First-principles data

[DFT-r2SCAN] FeB-type LaSi, (001)-oriented surface: surface energy = 0.9 J/m²